At the LDA level, RuNbO4 (No. 65) (remark: doubtful: it includes the strain energy of another functional's geometry) shows a ΔHf of -2.11 eV per atom.